Computed values

When monoclinic Tl3PmDy2Se6 in C2/m is calculated with r²SCAN+rVV10 shifted to the HSE06 gap, the refractive index n along [010] at λ = 589 nm is 2.97, the refractive index for 589 nm light polarised parallel to the a-axis is 2.97 and the index of refraction at 589 nm for light polarized perpendicular to the ab-plane is 3.07.
We ran r²SCAN+rVV10 shifted to the HSE06 gap on monoclinic C3H7N3O5 in C2/c and found that its refractive index for 589 nm light polarised at an angle of 19° to the a-axis is 1.42, its refractive index n along [010] at λ = 589 nm is 1.75 and its refractive index at 43° from [001] at a wavelength of 589 nm is 1.75.
We ran DFT-HSE06 on orthorhombic PbGa2Se2S2 in Cccm and found that its computed band-gap energy is 2.88 eV.
We ran r²SCAN+rVV10 shifted to the HSE06 gap on trigonal Cs3RbHg2Cl8 in P-3m1 and found that its refractive index n (λ → ∞) is 1.67, its high-frequency relative permittivity is 2.78, its refractive index at a wavelength of 589 nm is 1.70, its long-wavelength Δn is 0.081, its Δn at 589 nm is 0.088 and its Abbe number (νd) is 31.
When Rb2PbGeI6 in Fm-3m is calculated with r²SCAN+rVV10, the convex hull distance ΔE_hull is 71 meV atom⁻¹, the atomization energy per atom is 2.70 eV/atom, the mass per unit volume is 4.54 g cm⁻³ and the formation enthalpy with spin-orbit coupling is -0.918 eV/atom.
When orthorhombic YVCo2Sb2 in Pmn2_1 is calculated with DFT-r2SCAN, the convex hull distance ΔE_hull is 118 meV atom⁻¹, the atomization energy per atom is 4.36 eV/atom, the mass per unit volume is 7.52 g cm⁻³ and the formation enthalpy with spin-orbit coupling is -0.467 eV/atom.
When Hf2TiTaN in P4/mmm is calculated with DFT-r2SCAN, the Re(ε) at 633 nm is 1.3 and the imaginary relative permittivity (2nk) at 633 nm is 21.
We ran r²SCAN+rVV10 on orthorhombic TiNiBi in Pmma and found that its average Bader charge of Ti is 1.38 e, its average Bader charge of Ni is -1.05 e and its average Bader charge of Bi is -0.33 e.
When orthorhombic MgZn2Ga3 in Cmmm is calculated with DFT-r2SCAN, the formation energy is 0.01 eV/atom.
When Y3RhGa3Ge2 in P-62m is calculated with DFT-r2SCAN, the absorption cross section per unit volume of a small sphere in water from 400 to 700 nm is 10 μm²/μm³ and the absorption cross section per unit volume of a small sphere in water from 700 to 1350 nm is 2.7 μm²/μm³.
When RbPbAs in P3m1 is calculated with r²SCAN shifted to the HSE06 gap + spin-orbit coupling, the ordinary refractive index at 589 nm is 3.71 and the index of refraction along c at a wavelength of 589 nm is 2.72.
We ran r²SCAN+rVV10 on orthorhombic MgH4S2I2 in Cmm2 and found that its unsigned quadrupole coupling constant (QCC) of H is 0.137 MHz, its highest H NQR frequency is 0.107 MHz, its principal component of the electric field gradient at the sulfur site is -19.1 ×10²¹ V/m², its S quadrupolar asymmetry parameter ηQ is 0.68, its unsigned quadrupole coupling constant (QCC) of S is 32.1 MHz and its highest S NQR frequency is 17.2 MHz.
We ran r²SCAN+rVV10 on tetragonal Ba5Hf4S13 in I4/mmm and found that its mean Bader basin volume V_Bader of Ba is 27.4 Å^3, its mean Bader basin volume V_Bader of Hf is 11.7 Å^3 and its mean Bader basin volume V_Bader of S is 28.9 Å^3.
When orthorhombic BaYbMgAs2 in Cmc2_1 is calculated with r²SCAN+rVV10, the 5p orbital population per Ba atom (occupied states) is 6.0, the occupied Ba 5p band centre relative to EF is -14.35 eV, the 5d orbital population per Yb atom (occupied states) is 1.9, the 4f orbital population per Yb atom (occupied states) is 13.8, the occupied Yb 4f band centre relative to EF is -0.15 eV and the 4s orbital population per As atom (occupied states) is 1.6.
When cubic Am in Fm-3m is calculated with DFT-r2SCAN, the net spin moment is 0.00 μ_B/atom.
When cubic Fr2MnI6 in Fm-3m is calculated with r²SCAN+U+rVV10, the Drude plasma energy ħΩ_p is 1.42 eV, the RMS Fermi velocity is 2.42 ×10⁵ m/s, the ρ0 × λ is 64.9 ×10⁻¹⁶ Ω m² and the spin polarisation of the current is 92 %.